DFT results

Task: estimate the AM05 result for the (100) surface of Ta2WB2 [P4/mbm] (15.2 Å film).
Answer: work function 3.8 eV

Q: What does r2SCAN+rVV10 give for the (110) face of Au2MoNi [P4mm, tetragonal] (3.9 Å slab)?
A: The work function is 4.9 eV.

Q: What does PBEsol give for the (110) face of Cu5Pd4 [I4/mmm, tetragonal] (17.0 Å slab)?
A: The work function is 4.9 eV.

Task: estimate the HSE06 result for the (001) face of In2IrSr [Cmcm, orthorhombic] (16.1 Å slab).
Answer: work function 3.6 eV

Q: What does HSE06 give for a (101) film of NiAu2Zn3 (about 9 Å thick (on the ordered crystal's own axes), with Pd for the outermost Au)?
A: The work function is 4.3 eV.

Task: estimate the LDA result for the (11-20) face of AgAs2AuCa2 [P-6m2, hexagonal] (6.6 Å slab) (remark: doubtful).
Answer: work function 4.4 eV

Task: estimate the HSE06 result for the (101) face of Ca2Rh [I4/mcm, tetragonal] (4.6 Å slab).
Answer: work function 2.9 eV

Task: estimate the r2SCAN+rVV10+SOC result for a sheet of RuS [P4/nmm, tetragonal] (4-layer).
Answer: work function 4.8 eV